Calculated properties

At the r2SCAN+rVV10 level, Si2As2O7 (P-1) shows an electron mass within layers of 3.1 m_e, an electron density of states mass of 1.9 m_e, an effective density of conduction states at 300 K of 6.5e+19 per cm³, a distance to the next conduction band of 0.13 eV, a hole mass of 7.4 m_e and a hole mass within layers of 8.9 m_e.
At the r2SCAN+rVV10 level, Rb<sub>3</sub>CeY<sub>3</sub>Se<sub>8</sub> (R-3m) shows a nearest neighbours (Ce–Se) of 2.87 Å, a nearest neighbours (Y–Se) of 2.87 Å and a nearest neighbours (Rb–Se) of 3.42 Å.
According to DFT-r2SCAN, Ca<sub>2</sub>VPt<sub>3</sub>Si<sub>4</sub> (P-4m2) has a formation energy of -0.90 eV per atom.
At the DFT-r2SCAN level, MgAl (Pmma) shows a mean Bader basin volume (Mg) of 6.8 Å³ and a mean Bader basin volume (Al) of 30.8 Å³.